compound; space group; case; method; remark; result
Ta₂NbC₃; No. 164; phosphorus replacing carbon (next to 3 Nb and 3 Ta), 1 of 12 replaced; WC; doubtful: it includes the strain energy of another functional's geometry; substitutional energy 1.65 eV
rutile HfO₂; -; (001)-oriented surface, slab thickness = 8.0 Å; PBE; doubtful: it includes the strain energy of another functional's geometry; γ_surf 2.16 J/m2